Calculations on Sr<sub>2</sub>Pd<sub>4</sub>Zn<sub>5</sub> (No. 69) with r²SCAN yield an abs. cross section per particle volume (small sphere in water, 400–700 nm) of 27 μm²/μm³ and an abs. cross section per particle volume (small sphere in water, 700–1350 nm) of 4.3 μm²/μm³.

With r²SCAN+U, we obtain for SrMnO2I (Cmcm) a density-of-states mass of conduction electrons of 9.4 m_0, a CB effective density of states at room temperature of 7.2e+20 cm^-3, an energy separation to the next conduction band of the same spin of 0.00 eV, a hole effective mass of 0.98 m_0, a hole density-of-states effective mass of 6.3 m_0 and a hole effective density of states (Nv) at room temperature of 4e+20 cm^-3.

With r²SCAN, we obtain for Sc<sub>6</sub>Zn<sub>2</sub>CO (No. 225) a scandium 3d occupation number per atom of 1.9, a barycentre of the filled part of the Sc 3d band referenced to the Fermi energy of -1.47 eV, a zinc 3d occupation number per atom of 9.9, a barycentre of the filled part of the Zn 3d band referenced to the Fermi energy of -6.33 eV, a carbon 2p occupation number per atom of 3.5 and a barycentre of the filled part of the C 2p band referenced to the Fermi energy of -2.76 eV.

Calculations on AgHgSI (P212121) with HSE yield a calculated energy band gap of 2.47 eV.

With r²SCAN+rVV10, we obtain for Rb<sub>3</sub>NpS<sub>4</sub> (No. 13) a mean atoms-in-molecules (AIM) charge on Rb of 0.80 e, a mean atoms-in-molecules (AIM) charge on Np of 2.03 e and a mean atoms-in-molecules (AIM) charge on S of -1.11 e.

Calculations on Ba<sub>3</sub>CrHf<sub>2</sub>O<sub>9</sub> (No. 12) with r²SCAN+U yield an elastic constant C<sub>44</sub> of 111 GPa, an elastic constant C<sub>55</sub> of 112 GPa, an elastic constant C<sub>66</sub> of 110 GPa, an elastic constant C<sub>15</sub> of 1.0 GPa, an elastic constant C<sub>25</sub> of 7.3 GPa and an elastic constant C<sub>35</sub> of 4.6 GPa.

Calculations on Cu<sub>6</sub>FeGeSe<sub>8</sub> (No. 216) with r²SCAN (remark: metallic, and in good metals electrons carry most of the heat) yield a K/μ of 3.96, a speed of longitudinal sound waves of 4.11 km/s, a speed of sound (transverse waves) of 1.78 km/s, an average sound velocity of 2.02 km/s, a characteristic Debye temperature Θ of 218 K and a minimum lattice thermal conductivity of 0.56 W/m-K.

With r²SCAN, we obtain for Bi<sub>3</sub>GaSb<sub>2</sub>O<sub>11</sub> (No. 7) a hole eff. mass (b direction) of 6.1 m_0, a m* of holes at 3° from the a-axis of 6.7 m_0 and a hole effective mass at 3 degrees from the direction perpendicular to the ab plane of 9.3 m_0.

With r²SCAN, we obtain for NbNiCuIn (No. 216) an elastic constant C<sub>11</sub> of 205 GPa, an elastic constant C<sub>12</sub> of 150 GPa and an elastic constant C<sub>44</sub> of 86.2 GPa.

Calculations on KLiMnBr<sub>6</sub> (No. 149) with r²SCAN+U+rVV10 yield an energy above hull (E<sub>hull</sub>) of 121 meV per atom and a crystal density of 3.56 g/cm3.

Calculations on Mg3Pd12In (P4/mmm) with r²SCAN yield a zz component of the In electric-field-gradient tensor in its principal axis system of -0.41 ×10²¹ V/m², a η<sub>Q</sub>(In) of 0.00, an In quadrupolar coupling magnitude of 7.70 MHz and a frequency of the uppermost In NQR line of 1.28 MHz.

With r²SCAN, we obtain for RuPtZnAl (No. 216) a calculated energy band gap of 0.00 eV.

Calculations on CuMgO2 (I41/amd) with r²SCAN+U yield a ΔE<sub>f</sub> of -1.88 eV atom⁻¹.

With r²SCAN, we obtain for Zr<sub>2</sub>Co<sub>2</sub>Ge<sub>2</sub>C (No. 12) an elastic constant C<sub>11</sub> of 288 GPa, an elastic constant C<sub>12</sub> of 105 GPa, an elastic constant C<sub>13</sub> of 72.5 GPa, an elastic constant C<sub>22</sub> of 285 GPa, an elastic constant C<sub>23</sub> of 158 GPa and an elastic constant C<sub>33</sub> of 269 GPa.

With r²SCAN+rVV10, we obtain for Rb<sub>3</sub>Ce<sub>2</sub>BiSe<sub>6</sub> (No. 12) an elastic constant C<sub>44</sub> of 24.2 GPa, an elastic constant C<sub>55</sub> of 24.2 GPa, an elastic constant C<sub>66</sub> of 24.3 GPa, an elastic constant C<sub>15</sub> of -10.7 GPa, an elastic constant C<sub>25</sub> of 10.6 GPa and an elastic constant C<sub>35</sub> of 0.0 GPa.

Calculations on AmZn<sub>3</sub>P<sub>3</sub> (No. 63) with r²SCAN yield an average volume per atom of 19.5 Å^3/atom.